DFT results

* As4Ni5 [No. 12]: r2SCAN meta-GGA volume per atom 14 Å3/atom
* CoFeSi2 [No. 8]: r2SCAN meta-GGA volume per atom 11 Å3/atom